We ran ωB97M-V//ωB97X-D3(BJ) on the gas-phase Cl-loss channel [NiCl2(OH2)]⁺ → [NiCl(OH2)]⁺ + Cl (remark: not checked against measurements; spin-contaminated) and found that its ΔE of dissociation at 0 K is 1.25 eV.
When one Kr atom in amorphous C96H54 (a-C:H, [H] = 36 at.%) (at the bottleneck of one simulation cell, centered 1.64 Å from the nearest atom of the unperturbed glass, shortest guest–host contact Kr···H 2.14 Å) is calculated with rev-vdW-DF2 on r2SCAN+rVV10 geometries (remark: not checked against measurements; the glass is a bond-switching model), the permeation activation energy EP (maximum along the most favorable pathway through the glass, measured from the free gas) is 2.40 eV and the percolation barrier for diffusion through the glass, measured from the deepest site is 2.79 eV.
We ran HSE06 ΔSCF on r2SCAN geometries on a Zn atom (neighbours O at 2.01, 2.02, 2.03 and 2.47 Å; H at 1.71 Å; nearest metal Zn at 2.81 Å; 1.71 Å from the defect) at interstitial H (charge -1; as H on metal; nearest metals Zn at 1.7 Å, In at 1.9 Å, Zn at 2.9 Å, In at 2.9 Å and In at 3.4 Å) in a-InGaZnO4 (low density, 5.53 g/cc) (remark: not checked against measurements; a learned potential made the glass; usually not the lowest form at this charge; without the cell's charged background, about 0.2 eV higher per unit of positive charge) and found that its EB(Zn 2p) − ⟨EB(Zn 2p, defect-free film)⟩ is 0.51 eV.
We ran DFT (r2SCAN) on Cl substituting for Si at the coincidence interface of Si-terminated NiSi2(111) with Ti-terminated TiN(111) (1 solute per 0.88 nm², 7:12 surface unit cell match, twist angle 10.9°, TiN strain -2.8% and -2.8%) (remark: not checked against measurements; an idealized interface, with no sites tried inside the TiN; the conductor would break within itself first) and found that its E_seg^surf for solute left on TiN after separation (reference: substitutional site in bulk NiSi2, negative if bound) is -5.55 eV.
We ran DFT (r2SCAN) on a substitutional La atom (La_Ir) in Ir (#225) and found that its La Bader charge is 1.27 e, its μ(La) is 0.0 μB, its trace of the relaxation volume tensor is 12.6 Å3 and its shortest La-Ir interatomic distance is 2.81 Å.
We ran DFT (r2SCAN) on ZrO2 (polar orthorhombic Pca2₁) doped with Al on 6.25% of the cation sublattice and charge-balanced by vacancies on 1.56% of O sites (εxx = εyy = 0% referred to the polar phase's (001) plane, this phase's own lowest-energy orientation, one SQS realization, Zr30Al2O63) (remark: not checked against measurements) and found that its energy relative to the polar orthorhombic Pca2_1 film is 0.0 meV per formula unit.
When anatase-type TiO2 containing 1 oxygen vacancy and 2 Ti-site Sc for every 16 formula units (most stable configuration found, stress-free, Pm symmetry) is calculated with DD-PBE0 on r2SCAN+rVV10 geometries (remark: not checked against measurements), the calculated E_gap is 3.79 eV.
We ran a mean-field microkinetic model on RPBE//rev-vdW-DF2 (worse than guessing on published processes) on thermal ALD of TiSi2 on Si-terminated C54-TiSi2(111) from Ti(C6H6)2, then SiCl4, then H2 (doses: 10 Pa for 2 s then 100 Pa for 10 s then 100 Pa for 10 s, with 5 s purges) (remark: this model missed its lab check; the model has no sink for the precursor's carbon, so any that stays limits growth; saturation is unsure, as dense layers rebuild the surface; no growth of TiSi2; that may be false, as this functional puts deposition too far uphill) and found that its net Si atom uptake per ALD cycle at 400 °C is 0.00 atoms/nm² and its net Ti atom uptake per ALD cycle at 400 °C is 0.00 atoms/nm².
When one H2 molecule in amorphous TiSi2O6 (at one cell's lowest site, centred 2.41 Å from the nearest atom of the undisturbed glass, closest contact H to O 2.29 Å, at rest) is calculated with r2SCAN+rVV10 (remark: a learned potential made the glass), the molecular Bader charge is 0.01 e, the molecular bond length d is 0.755 Å, the max. glass-atom displacement is 0.14 Å and the E_strain (glass) is 0.04 eV.
When the oxidative attack of H2O2 on the Si–Si bond of the SiGe model cluster SiH2(OH)-Si(SiH3)(GeH3)2 in aqueous solution (with 3 extra water molecules treated explicitly, 1 mol L⁻¹ etchant, oxidation via a multistep mechanism) is calculated with PBE0-D3(BJ)/SMD//B3LYP-D4 (remark: this method missed its lab check), the relative Gibbs energy of the pre-reactive complex (25 °C, separated reactants as zero) is 20.9 kJ/mol, the Gibbs free energy of the first intermediate (adduct) relative to the separated reactants at 25 °C is 72.9 kJ/mol, the second-intermediate free energy referenced to the free reactants (adduct, 25 °C) is 43.5 kJ/mol, the Gibbs energy of the third transition state relative to the separated reactants (Si-O forms, Si-Si breaks, O-O breaks and H transfer, 25 °C) is 75.9 kJ/mol and the ΔG of the product complex vs. separated reactants (25 °C) is -459.1 kJ/mol.
We ran transition-state theory on rev-vdW-DF2//r2SCAN+rVV10 on isopropoxodimethylaluminium adsorbed on a full inhibitor layer of aniline (bound by aniline → C6H6N* + ½ H2; 2.0 per nm²) on bare W(110) (1.48 nm² cell, gas at 10 Pa) (remark: not checked against measurements; with estimated vibrations) and found that its log10(θ) at adsorption-desorption equilibrium for the intact molecule, 250 °C, reactions ignored is -2.0.
When GaN(0001) (0.75 ML OH and 0.25 ML H2O filling the Ga top sites) + 7.6 HCl adsorbed per nm² (lateral cell area of 1.05 nm²) is calculated with rev-vdW-DF2//r2SCAN+rVV10 (remark: a rebuilt layer, which a real surface needn't reach; the polar slab has an unscreened field; the starting surface has a lower form), the vacuum level shift relative to the unmodified surface, referenced to the electrostatic potential deep in the slab is 1.30 eV.
When an In atom (with a share of the trapped electrons; neighbours O at 2.14, 2.17 and 2.20 Å; nearest metal Ga at 2.71 Å; 5.78 Å from the defect) at interstitial H (charge -1; as a hydroxyl; nearest metals Zn at 2.5 Å, In at 2.7 Å, Zn at 2.7 Å, In at 3.0 Å and Ga at 3.1 Å) in amorphous In-Ga-Zn-O (In:Ga:Zn = 2:2:1) is calculated with DFT (r2SCAN) (remark: not checked against measurements; a learned potential made the glass; metals trap two of the electrons, and in HSE06 such forms are almost never as stable as charge +1; without the cell's charged background, about 0.2 eV higher per unit of positive charge; with the core hole its sign may differ), the initial-state In 1s core-level binding energy shift relative to the In average in the defect-free film is 0.34 eV and the In 1s binding energy shift in the initial-state approximation, relative to the same atom without the defect is -0.19 eV.
When charge-compensated Mn-doped tetragonal ZrO2 (P42/nmc) with Mn on 6.25% of cation sites and vacancies on 3.12% of O sites (zero pressure, one Zr30Mn2O62 SQS) is calculated with DFT (PBEsol) (remark: not checked against measurements), the average high-frequency dielectric constant ε∞ is 5.58.
When MoF6 adsorbed on a full inhibitor layer of acetic acid (bound by AcOH + OH* → C2H3O2* + H2O; 3.4 per nm²), less one molecule per cell, on amorphous SiO2 with 4.1 OH per nm² (1.45 nm² cell, gas at 10 Pa) is calculated with transition-state theory on optB88-vdW//r2SCAN+rVV10 (remark: not checked against measurements; one patch of a glass that a learned potential made; the slab has a lower form; with estimated vibrations), the log10(θ) at adsorption-desorption equilibrium for the intact molecule, 400 °C, reactions ignored is -10.9.
We ran transition-state theory on r2SCAN+rVV10 on the reaction Si-C + HF → Si-F + H-C of one molecule with one Si-C bond in hydrogenated amorphous SiCN with 21 atomic percent hydrogen (simulated as Si46N32C26H28) (for one representative 1.91 Å Si–C bond, attacked Si coordinated by 2 N and 2 C, leaving C by 1 H and 3 Si, at 97°, 112° and 127° to the breaking bond) (remark: not checked against measurements; the glass is a bond-switching model; this glass's gap and easiest reactions may be those of defects; no tunnelling or back reaction) and found that its base-10 logarithm of the unimolecular rate constant in s⁻¹ for reaction of the pre-reactive complex at 400 °C is -1.3, its base-10 logarithm of the per-bond reaction rate in s⁻¹ under equilibrium with the gas phase (p = 1 bar, T = 400 °C) is -4.2, its base-10 logarithm of the unimolecular rate constant in s⁻¹ for reaction of the pre-reactive complex at 900 °C is 4.6 and its base-10 logarithm of the per-bond reaction rate in s⁻¹ under equilibrium with the gas phase (p = 1 bar, T = 900 °C) is 0.1.
When Ru(C2H5)Cp(CO)2 adsorbed on Ru(10-15) is calculated with detailed balance with unit sticking on r2SCAN+rVV10//rev-vdW-DF2 (remark: the same calculation in rev-vdW-DF2 missed its lab check on binding energies), the log10 k_des (s⁻¹) at 200 °C is -23.8, the log10 k_des (s⁻¹) at 300 °C is -16.2 and the log10 k_des (s⁻¹) at 400 °C is -11.0.
When AlH2 adsorbed on Rh(111) is calculated with r2SCAN+rVV10//rev-vdW-DF2 (remark: the same calculation in rev-vdW-DF2 missed its lab check; a bond is so stretched that an adsorbate may be little more than its pieces; the slab's lower magnetic state isn't used), the formation energy with respect to solid Al and gas-phase H2 is -2.09 eV.
When gaseous TeMe(nPr) is calculated with PBE0-D3(BJ), the r_min(Te–C), centre to ligand is 2.136 Å, the longest Te–C distance from central atom to ligand is 2.151 Å, the central Te atomic charge from intrinsic atomic orbitals is 0.27 e and the Bader partial charge on the Te centre is 0.41 e.
We ran HISS on F interstitial in amorphous In-Ga-Zn-O (In:Ga:Zn = 1:3:6) (site occupied as fluoride at defect charge -1, F lying 1.95 Å from one Ga and 2.21 and 2.33 Å from two Zn cations, electron chemical potential at the CBM, ½F2 reference state) (remark: a learned potential made the glass; not checked against measurements; one site in one model) and found that its formation energy in charge state -1 is -4.14 eV.
When rs-GaN with 25 cation% Ca and 25 cation% Hf (zero pressure, one Ga24Ca12Hf12N48 SQS) is calculated with r2SCAN+rVV10, the CN_eff(Ga) is 4.2, the average bond length lav of Ga is 2.046 Å, the CN_eff(Hf) is 5.7, the average bond length lav of Hf is 2.197 Å, the CN_eff(Ca) is 5.7 and the average bond length lav of Ca is 2.418 Å.
We ran transition-state theory on HSE06-D3(BJ)//r2SCAN+rVV10 on the reaction BH3(g) + Cl* → BH2* + HCl(g) (exchange with a surface group; the two bonds swap partners) at a surface Ge atom next to Si on Cl-covered Si(001)-2×1 (2.36 nm² cell) (remark: not checked against measurements) and found that its log10 of the reaction rate per free site (s⁻¹) from the gas phase at 1 Torr and 400 °C is -8.2, its log10 of the reaction rate per free site (s⁻¹) from the gas phase at 1 Torr and 600 °C is -5.6, its log10 of the reaction rate per free site (s⁻¹) from the gas phase at 1 Torr and 800 °C is -4.0, its log10 of the reaction rate per free site (s⁻¹) from the gas phase at 1 Torr and 1000 °C is -2.9, its log10 k for the surface reaction of the adsorbed reactant (k in s⁻¹, 400 °C) is -0.2 and its log10 k for the surface reaction of the adsorbed reactant (k in s⁻¹, 600 °C) is 2.7.
When a neutral Rb atom interacting with a neutral Tc atom in vacuum (best candidate found for the electronic ground state) is calculated with scalar-relativistic r2SCAN (remark: the basis may hold a barely bound electron too tightly), the ΔE from the lowest to the next-lowest electronic configuration found at R = 0.35 Å is 0.34 eV.
When tmeda adsorbed on Si-terminated CoSi2(111) (tmeda: tetramethylethylenediamine) is calculated with rev-vdW-DF2 (remark: this method missed its lab check on binding energies), the harmonic Gibbs free energy of adsorption at 10 Pa and 200 °C is -0.09 eV, the harmonic Gibbs free energy of adsorption at 10 Pa and 300 °C is 0.21 eV and the harmonic Gibbs free energy of adsorption at 10 Pa and 400 °C is 0.51 eV.
When an O vacancy (charge +1; the missing O was bonded to 1 In and 3 Zn; nearest metals Zn at 1.6 Å, Zn at 1.9 Å, In at 2.5 Å, Zn at 3.2 Å and Zn at 3.5 Å) in amorphous In-Ga-Zn-O (In:Ga:Zn = 2:1:2) is calculated with hybrid DFT (HSE06) (remark: not checked against measurements; a learned potential made the glass), the energy relative to the average of the two neighboring charge states (positive if this form is never stable) is 0.64 eV.
When HCHO on the Si-terminated IrSi(011) surface (axes b < a < c) is calculated with detailed balance with unit sticking on RPBE//rev-vdW-DF2 (remark: the same calculation in rev-vdW-DF2 missed its lab check on binding energies), the log10 k_des (s⁻¹) at 200 °C is 5.8, the log10 k_des (s⁻¹) at 300 °C is 7.8 and the log10 k_des (s⁻¹) at 400 °C is 9.2.
When an O atom (bonded to 4 Zn; 3.42 Å from the defect) at an O vacancy holding two H (charge +2; as one H on metal and a hydroxyl; the missing O was bonded to 1 In and 3 Zn; nearest metals Zn at 1.9 Å, Zn at 2.2 Å, In at 2.3 Å, Zn at 2.8 Å and Zn at 3.1 Å) in amorphous In-Zn oxide (In:Zn = 1:5) is calculated with DFT (r2SCAN) (remark: such values missed their lab check; a learned potential made the glass), the ¹⁷O NMR quadrupolar coupling parameter C_Q is -2.21 MHz and the electric field gradient asymmetry parameter is 0.26.
We ran HSE06-D3(BJ)//r2SCAN+rVV10 on the reaction Zn(OCH3)2* → Zn vacancy + Zn(OCH3)2(g) at a top Zn atom (originally bonded to 4 Cl) on δ-ZnCl2(100) surface (lateral cell area of 1.82 nm²) (remark: not checked against measurements) and found that its energy to desorb the etch product is 3.49 eV.
We ran DFT (r2SCAN) on TaN (#187) (WC-type phase, compressed in the [2-1-10] direction under uniaxial stress conditions) (remark: not checked against measurements; in r2SCAN an instability sets in before the peak) and found that its ideal strength in compression (first peak of true stress vs. strain) is 296.6 GPa, its engineering compressive strain at the ideal compressive strength is 22.8 % and its theoretical strength as a fraction of the modulus of elasticity E is 0.499.
When a Ca atom occupying a Si lattice site (Ca_Si) in 4H-SiC (4H structure, k site of the Si sublattice, defect charge -2, 1e20 defects per cm³, phonon-carrier scattering excluded, isotropic average) is calculated with HSE06 (partly with r2SCAN force constants) + T-matrix and Boltzmann transport (remark: the same calculation in r2SCAN missed its lab check on dopants that give free carriers; the defect's scattering is probably a little low; from a small supercell, whose images affect the defect strongly), the κL (300 K, defect IFC perturbation only) is 204 W/(m·K).
When an unsupported (001) nanosheet comprising 3 cationic layers of orthorhombic Pca21-HfO2 (polar axis: c, cell area: 26 Å², adsorbed H2O: 2 per face, H⁺ moved from positive to negative face: 1) is calculated with LDA on r2SCAN+rVV10 geometries (remark: not checked against measurements), the surface energy γ (mean of both faces, relative to the crystal and free H2O at 0 K) is -0.62 J m-2, the excess energy over the bulk monoclinic (P21/c) polymorph and free H2O molecules at 0 K is -289.8 meV per cation, the energy of the parent bulk crystal relative to the bulk monoclinic (P21/c) phase is 48.6 meV per cation and the reaction energy per cell of the bare film taking up H2O (negative when exothermic) is -10.373 eV.
We ran r2SCAN+rVV10 on the reaction Hf(CH3)2* + F* + CH4(g) → Hf(CH3)3* + HF(g) at a top Hf atom (originally bonded to 6 F) on HfF4(100) slab (lateral cell area of 1.52 nm²) (remark: not checked against measurements) and found that its ΔE of ligand uptake is 3.13 eV.